Simulation summary

compound; space group; theory; remark; result
CuNbO3; C2/m; r2SCANh; -; net magnetization 0.00 μB per atom
SrGaAsO; P6_3mc; r²SCAN; -; atomic volume 20.7 Å³/atom
Pr2Mn2Co15; R-3m; PBEsol+DMFT at 600 K with a fixed double counting; "4f levels left out; 4f moments left out"; "minimum of the magnetic-ion character at the VBM and at the CBM (DMFT, 0 if gapless or if the gap is set by a wide band) 0.00 %; DMFT lasting moment m averaged over the Mn sites 3.33 μB"
Mn2SbO2(AsO4); Pnma; HSE; -; net magnetization 0.00 μB per atom